{"compound": "In-Ga-O in the amorphous phase (In:Ga at. ratio 1:1)", "system": "O atom (neighbours Ga at 1.82 Å (which has 4 O), Ga at 2.08 Å (4 O), In at 2.15 Å (6 O), In at 2.27 Å (6 O); 2.36 Å from the defect) at an O vacancy (charge 0; the missing O was bonded to 1 In and 2 Ga; nearest metals In at 1.5 Å, Ga at 1.8 Å, Ga at 2.5 Å, Ga at 3.0 Å and Ga at 3.6 Å)", "method": "r2SCAN with half a core hole", "remark": "such values missed their lab check; a learned potential made the glass", "O K-edge onset energy relative to that of the same atom in the defect-free cell [eV]": -0.62, "O K-edge XAS spectral centroid relative to that of the same atom in the absence of the defect [eV]": -0.40}
{"compound": "gas-phase oxidative addition Mo(EtCp)2 + NH3 → MoH(EtCp)2(NH2)", "method": "ωB97X-D3(BJ)", "Hirshfeld partial charge on Mo in the reaction product [e]": 0.47}
{"compound": "hexagonal La2O3", "space_group": "P-3m1", "system": "Hf on La's site next to N on O's site, charge -2, on the O site with 4 La at 2.37 to 2.45 Å", "method": "r²SCAN", "remark": "such values missed their lab check, which had only other elements", "initial-state chemical shift of the lanthanum 3d binding energy for one atom 3.0 Å from the centre of the defect, referenced to the perfect lattice [eV]": -0.20, "initial-state contribution to the La 3d XPS binding-energy shift from the pristine crystal, averaged over 2 atoms 3.2 Å from the defect centre [eV]": -0.36, "initial-state chemical shift of the lanthanum 3d binding energy for one atom 3.6 Å from the centre of the defect, referenced to the perfect lattice [eV]": -0.09, "initial-state chemical shift of the lanthanum 3d binding energy for one atom 4.0 Å from the centre of the defect, referenced to the perfect lattice [eV]": -0.24, "initial-state contribution to the La 3d XPS binding-energy shift from the pristine crystal, averaged over 2 atoms 5.1 Å from the defect centre [eV]": -0.39, "initial-state contribution to the La 3d XPS binding-energy shift from the pristine crystal, averaged over 2 atoms 5.4 Å from the defect centre [eV]": -0.42}
{"compound": "gas-phase dissociative electron attachment e⁻ + SiCl3(iPr-amd) → SiCl3⁻ + iPr-amd", "system": "iPr-amd: N,N'-diisopropylacetamidinato", "method": "PBE0-D3(BJ)//ωB97X-D3(BJ)", "remark": "not checked against measurements", "thermochemical threshold E_th(0 K) [eV]": 1.34}
{"compound": "Ga-Zn-O in the amorphous phase (Ga:Zn at. ratio 2:1)", "system": "Ga atom (with a share of the trapped electrons; neighbours O at 1.88, 1.89 and 2.01 Å; nearest metal Zn at 2.39 Å; 3.34 Å from the defect) at interstitial H (charge -1; as a hydroxyl; nearest metals Ga at 2.5 Å, Zn at 2.6 Å, Ga at 2.7 Å, Zn at 2.7 Å and Zn at 2.9 Å)", "method": "r²SCAN", "remark": "such values missed their lab check; a learned potential made the glass; metals trap two of the electrons; includes a lasting rearrangement of the glass", "⁷¹Ga quadrupolar coupling constant C_Q [MHz]": -30.8, "asymmetry parameter of the nuclear quadrupole interaction": 0.51}
{"compound": "bare Ru(0001)", "system": "Zr atom (bonded to 4 N, and to 2 Ru of the surface) of intact adsorbed Zr(NEtMe)4, coverage 0.63 per nm²", "method": "r2SCAN on r2SCAN+rVV10 geometries", "net Bader charge of the zirconium atom in the ground state [e]": 2.18, "atoms-in-molecules (AIM) charge on Zr with the core vacancy present and its charge counted [e]": 1.91, "Bader electron gain ΔN of the adsorbate in response to core ionization (overestimates the transferred charge)": 1.02}
{"compound": "Ir(111)-(2×2)-O (θ = 1/4, fcc sites)", "system": "Br atom (bonded to 3 Ir of the surface; Br-surface Ir 2.54 to 2.80 Å) of reacted SiBr4 (split into Br2Si (on Ir and O) and 2 × Br (on Ir)), areal coverage of 0.98 per square nanometer", "method": "PBEsol ΔSCF on r2SCAN+rVV10 geometries", "remark": "not checked against measurements; other products may be lower", "BE(Br 3d5/2) + Φ(adsorbate-free surface) − BE(Br 3d5/2, Br bonded to Si in SiBr₄ gas) [eV]": -2.14}
{"compound": "reaction WO2Cl2* + Si* → WO2Cl* + SiCl* on Si-terminated tetragonal WSi2(112) precovered with 12.9 O per nm²", "system": "surface cell area 1.24 nm²", "method": "harmonic transition-state theory on RPBE//rev-vdW-DF2", "remark": "the surface itself rearranges; an adsorbed state may be short-lived; it may split as it lands; the layer rearranges into a higher form than its reference, and a lower one may exist; the barrier may be far too high, as the path may not begin at the reactant's lowest pose; may include a further rebuilding of the surface; only an estimate, as no saddle converged", "lg(k_f/s⁻¹) at 200 °C, site-normalised, unit coverages": -29.2, "lg(k_f/s⁻¹) at 300 °C, site-normalised, unit coverages": -22.1, "lg(k_f/s⁻¹) at 400 °C, site-normalised, unit coverages": -17.2}
{"compound": "hydroxylated monoclinic ZrO₂ (001) facet with 7.5 μ-OH groups per nm²", "system": "surface O atom (bonded to 2 Zr, and to Zr of the adsorbate; 0.7 Å below the adsorbate-free surface's top heavy atom; one of 2 alike) beside the adsorbed product of the step O-H* + Zr(NMe2)4 → O-Zr(NMe2)3* + HNMe2, areal coverage of 0.93 per square nanometer", "method": "r2SCAN on r2SCAN+rVV10 geometries", "remark": "the product may have lower forms", "net Bader charge of the oxygen atom in the ground state [e]": -1.32, "atoms-in-molecules (AIM) charge on O with the core vacancy present and its charge counted [e]": -0.81, "spread of the O 1s initial-state shifts across like atoms (highest minus lowest) [eV]": 0.29}
{"compound": "conversion of cyclo[CH(SiCl)CHCHCHCH]* to cyclo[CH(Si)CHCHCHCH]* plus Cl* on the (210)-oriented, Si-terminated HfSi slab (axes b < c < a)", "method": "harmonic transition-state theory on rev-vdW-DF2", "remark": "this method missed its lab check on barriers", "log10 of the forward rate coefficient in s⁻¹ at 200 °C": 10.5, "log10 of the forward rate coefficient in s⁻¹ at 300 °C": 10.9, "log10 of the forward rate coefficient in s⁻¹ at 400 °C": 11.1, "log10 of the backward rate constant in site⁻¹ s⁻¹ at 300 °C and unit coverages": 11.6}
{"compound": "single adatom of Cu at a step of type A (square microfacet) on Pd(111)", "method": "transition-state theory on RPBE with PBEsol's prefactor", "remark": "the same calculation in r2SCAN+rVV10 missed its lab check on barriers; the slab's magnetism may be an artefact", "rate constant k(25 °C) per path for terrace hops [s⁻¹]": 3.6e+10, "rate constant k(100 °C) per path for terrace hops [s⁻¹]": 8.4e+10}
{"compound": "Ga-Zn-O in the amorphous phase (Ga:Zn at. ratio 1:2)", "system": "O atom (neighbours Zn at 1.94 Å (which has 4 O), Ga at 1.95 Å (5 O), Zn at 2.00 Å (5 O), Zn at 2.06 Å (5 O)), defect-free, melt-quenched sample 3, broadened by 1 eV, energy scale aligned to the experimental peak of ZnO", "method": "LAK with a full core hole on r2SCAN geometries", "remark": "such values missed their lab check; a learned potential made the glass", "O K-edge absorption threshold (taken at a cross-section of 0.25 Mb) [eV]": 532.34, "E_centroid (O K-edge XAS, 528–548 eV) [eV]": 538.84, "O K-edge XAS peak position (1st of 2 peaks) [eV]": 534.9, "O K-edge absorption peak energy (2nd of 2 peaks) [eV]": 540.9}
{"compound": "Cu", "space_group": "Fm-3m", "system": "solute Bi on the (111) surface, unreconstructed, with the A step (close-packed, with a square microfacet), on the vicinal (557) surface with terraces 12.4 Å wide, one Bi per 7.6 Å of step, relative to Bi in place of a top-layer Cu atom in the terrace's middle", "method": "RPBE on rescaled PBEsol geometries", "remark": "not checked against measurements", "site energy for substitution of a step-edge Cu atom [eV]": -0.41, "site energy for substitution of a top-layer Cu atom at the foot of the step [eV]": 0.46, "energy of the adatom site at the step, with the extra Cu atom at its bulk chemical potential [eV]": -0.32, "site energy of the solute adsorbed on the terrace, with a bulk reservoir for the extra copper atom [eV]": 0.30}
{"compound": "hafnon (HfSiO₄)", "system": "defect pair of lanthanum substituting for hafnium and lanthanum substituting for hafnium, charge 0, spin 1, about C1 symmetry, nucleus: La with 8 O at 2.26 to 2.48 Å, part of the defect, 4.83 Å from the atom with the most spin", "method": "PBEsol on HSE06 geometries", "remark": "the defect's images may have set the spin's place; the isotropic part lacks core polarization", "isotropic part of the ¹³⁹La hyperfine tensor [MHz]": -5.43, "anisotropic HF constant b of ¹³⁹La (defined by A∥ = a + 2b) [MHz]": 15.8}
{"compound": "the aqueous cleavage of the Zr-O bond of Zr(OH)3-OZr(OH)3 (a cluster model of ZrO2) by water", "system": "6 further explicit waters, in pure water, hydrolysis", "method": "B3LYP-D4/C-PCM", "remark": "this method missed its lab check; the metal has fewer neighbors than in many solids, so may react far more easily than its film; the metal may hold too few waters; ωB97M-V's barriers on metals are below measured ones; forms with a further bridge, which can be much lower, were left out", "ΔG(lower → upper point) at T = 25 °C using the barrier-determining pair from ωB97M-V [kJ mol⁻¹]": 43.2}
{"compound": "(CH₃)₃CNH₂* decomposition to CH₃C(CH₂)(CH₃)NH₂* + H* over Mo(110) in the presence of coadsorbed ethylcyclopentadienyl (EtCp) at 2.3 nm⁻²", "system": "surface cell area 1.75 nm²", "method": "harmonic transition-state theory on r2SCAN+rVV10//rev-vdW-DF2", "remark": "the same calculation in rev-vdW-DF2 missed its lab check on clean surfaces' barriers; may be too fast, as any rise to the separated fragments isn't counted", "log10 of the forward rate coefficient in s⁻¹ at 200 °C": 5.8, "log10 of the forward rate coefficient in s⁻¹ at 300 °C": 6.9, "log10 of the forward rate coefficient in s⁻¹ at 400 °C": 7.8}
{"compound": "HfZrO4", "space_group": "Pc", "system": "N on O's site next to N on O's site, polar orthorhombic phase, Hf and Zr in alternate (001) planes, charge +1, spin 1/2, on the O site with 1 Hf and 2 Zr at a mean 2.11 Å and the O site with 1 Hf and 2 Zr at a mean 2.11 Å, about C1 symmetry, nucleus: N with 1 N at 1.36 Å, 2 Zr at 2.19 to 2.20 Å and 2 Hf at 2.34 to 2.90 Å, part of the defect, 1.36 Å from the atom with the most spin", "method": "PBEsol on HSE06 geometries", "isotropic part of the nitrogen-14 hyperfine tensor [MHz]": 2.60, "¹⁴N dipolar HFCC A_dip (A∥ = A_iso + 2A_dip) [MHz]": 14.4, "¹⁴N nuclear quadrupole coupling constant [MHz]": -3.20, "atomic spin population (Voronoi partitioning) [electrons]": 0.293}
{"compound": "In_Si close to the interface of the a-SiO₂/a-InGaZnO₄ heterostructure, model no. 2", "system": "0.3 Å into the amorphous SiO2 from interface 1, at a site bonded to 4 O, Fermi level at the VBM of amorphous InGaZnO4, against tetragonal In and Si", "method": "r²SCAN", "remark": "one site in one model; not checked against measurements", "defect formation energy in charge state -1 [eV]": 6.10}
{"compound": "amorphous In-Ga-Zn oxide (In:Ga:Zn = 1:4:1)", "system": "O atom (bonded to 2 In, 1 Ga and 1 Zn; 2.32 Å from the defect) at interstitial H (charge -1; as a hydroxyl; nearest metals In at 2.4 Å, Ga at 2.5 Å, Ga at 2.7 Å, In at 2.8 Å and In at 2.8 Å)", "method": "LAK on r2SCAN geometries", "remark": "such values missed their lab check; a learned potential made the glass; metals trap two of the electrons, and in HSE06 such forms are almost never as stable as charge +1; includes a lasting rearrangement of the glass", "¹⁷O quadrupolar coupling constant C_Q [MHz]": 3.35}
{"compound": "ferroelectric NbLiO₃", "space_group": "R3c", "system": "rhenium substituting for niobium, atoms exchanged with reservoirs of the pure elements", "method": "HSE06", "remark": "a hybrid suits this metal reservoir poorly; not checked against measurements", "formation energy (E_F = E_g/2) [eV]": 4.03, "stable charge state q at midgap E_F [e]": 2, "energy of formation for net charge +2 with the electron chemical potential at the VBM [eV]": -1.10, "energy of formation for net charge +1 with the electron chemical potential at the VBM [eV]": 1.90, "energy of formation for net charge 0 with the electron chemical potential at the VBM [eV]": 5.17, "energy of formation for net charge -1 with the electron chemical potential at the VBM [eV]": 8.62}
{"compound": "gaseous SiF3(SH)", "system": "name: trifluoro(sulfanyl)silane", "method": "binary-encounter-Bethe (BEB) theory on G0W0 levels//ωB97X-D3(BJ)", "remark": "not checked against measurements", "σ_ion (total, electron impact, 100 eV) [Å²]": 9.06, "σ_ion (total, electron impact, 200 eV) [Å²]": 7.78, "σ_ion (total, electron impact, 500 eV) [Å²]": 4.89, "σ_ion (total, electron impact, 1000 eV) [Å²]": 3.05}
{"compound": "In-Zn-O in the amorphous phase (In:Zn at. ratio 2:1)", "system": "In atom (neighbours O at 2.06, 2.07, 2.13, 2.17 and 2.30 Å; nearest metal In at 3.19 Å; 2.55 Å from the defect) at interstitial H (charge +1; as a hydroxyl; nearest metals In at 2.6 Å, In at 2.6 Å, In at 2.9 Å, In at 3.4 Å and In at 3.5 Å)", "method": "r²SCAN", "remark": "such values missed their lab check, which had only other elements; a learned potential made the glass", "¹¹⁵In quadrupolar coupling constant C_Q [MHz]": 285, "asymmetry parameter of the nuclear quadrupole interaction": 0.66}
{"compound": "non-crystalline HfO₂ carrying 6.7 fluorine atoms per nm² of surface", "system": "C atom (bonded to 3 H and Si; one of 6 alike) of intact adsorbed SiMe3(NHSiMe3), areal coverage of 0.84 per square nanometer", "method": "r2SCAN ΔSCF on r2SCAN+rVV10 geometries", "remark": "not checked against measurements; one small patch, and a learned potential made the glass; the surface is metastable, as it has a lower form", "core-level C 1s binding-energy shift (relative to C bonded to 3 H and Si in gaseous SiMe3(NHSiMe3)) [eV]": 0.23, "initial-state part of the C 1s shift (relative to C bonded to 3 H and Si in gaseous SiMe3(NHSiMe3)) [eV]": 1.04, "final-state (screening) part of the C 1s shift (relative to C bonded to 3 H and Si in gaseous SiMe3(NHSiMe3)) [eV]": -0.81}
{"compound": "the gas-phase reaction Ir2Cl6 → 2 IrCl3", "method": "r2SCAN-D4//PBE0-D3(BJ)", "remark": "not checked against measurements; an entropy counts only the lowest spin's states; a ground state's spin is unsure", "heat of dissociation at 298 K [kJ mol⁻¹]": 234.8}
{"compound": "an O vacancy in amorphous In-Si oxide (In:Si = 14:1)", "system": "mean over 4 sites with 3 In around the O site, Fermi level at the conduction band minimum, against ½O2", "method": "HSE06", "remark": "a learned potential made the glass; not checked against measurements", "formation energy in charge state +2 [eV]": 2.14}
{"compound": "interstitial O near the interface of amorphous Al2O3 on monolayer MoS2", "system": "2.1 Å into the amorphous Al2O3 from interface 1, bonded to 1 Al + 1 O at charge +2, bonded to 2 Al + 1 H at charge -2, Fermi level at the VBM of monolayer MoS2, against O2 molecules", "method": "HSE06+D3(BJ)", "remark": "one site in one model; the defect moves or rebonds away from this site; not checked against measurements", "defect formation energy in charge state -1 [eV]": 2.86, "defect formation energy in charge state -2 [eV]": 3.42}
{"compound": "amorphous InGaZnO₄", "system": "Ga atom (with a share of the trapped electrons; neighbours O at 1.92, 1.93 and 1.97 Å; nearest metal Zn at 2.63 Å; 1.55 Å from the defect) at an O vacancy holding one H (charge -1; as H on metal; the missing O was bonded to 1 In, 2 Ga and 1 Zn; nearest metals Ga at 1.5 Å, Zn at 1.7 Å, In at 2.4 Å, Ga at 2.5 Å and Ga at 2.9 Å)", "method": "LAK ΔSCF on r2SCAN geometries", "remark": "not checked against measurements; a learned potential made the glass; it may ionize in a larger cell; metals trap two of the electrons, and in HSE06 such forms are almost never as stable as charge +1; without the cell's charged background, about 0.2 eV higher per unit of positive charge", "gallium 2p core-level binding energy minus its mean value in the film without defects [eV]": -0.47}
{"compound": "(110) NiF₂", "system": "reaction NiH* + F* + H2(g) → NiH2* + HF(g) at a top Ni atom (originally bonded to 5 F), 1.20 nm² surface cell", "method": "RPBE//r2SCAN+rVV10", "remark": "not checked against measurements", "ΔE_rxn for the ligand-uptake step [eV]": 0.50}
{"compound": "amorphous SiO_x network with stoichiometry x = 1.5 (represented by Si₄₄O₆₆)", "system": "reaction Si-O + NH3 → Si-NH2 + H-O of one molecule with one Si-O bond, lowest located in a site search for this bond type", "method": "r2SCAN+rVV10", "remark": "barely checked against measurements; the glass is a bond-switching model; probably about 0.2 eV too low, to judge by coupled cluster on molecules", "TS energy (relative to the isolated molecule and bare glass) [eV]": 0.53}
{"compound": "TaN", "space_group": "P-6m2", "system": "sodium substituting for tantalum, rich limits from the elemental reference phases or the onset of spontaneous vacancy formation, neglecting secondary compound phases", "method": "optB86b-vdW on r2SCAN geometries", "remark": "not checked against measurements; a structure wasn't relaxed in its final electronic state", "solution energy of Na under Ta-rich conditions, relative to bulk Na [eV]": 3.82, "solution energy of Na under N-rich conditions, relative to bulk Na [eV]": 1.15}
{"compound": "Ge(110), with one H on each top Ge atom", "system": "etch step (*Ge)(*GeH)GeF2 + HF(g) + H2O(g) → (*GeH)GeF3 + *GeH + H2O(g) (HF breaking the Ge-Ge back bond, with H2O as the proton's relay; once the site has reacted with 1 HF), 1.36 nm² cell", "method": "r2SCAN+rVV10", "remark": "not checked against measurements", "combined adsorption energy E_ads of both molecules in the pre-reaction complex (negative if favourable) [eV]": -1.05, "ΔE_rxn (separated reactants → separated products, best site found) [eV]": -0.56}
{"compound": "the reaction MoBr2* → MoBr* + Br* on Si-terminated hexagonal MoSi2(10-11)", "method": "harmonic transition-state theory on r2SCAN+rVV10//rev-vdW-DF2", "remark": "the same calculation in rev-vdW-DF2 missed its lab check on barriers; the surface itself rearranges", "log10 of the backward rate constant in site⁻¹ s⁻¹ at 300 °C and unit coverages": 5.7}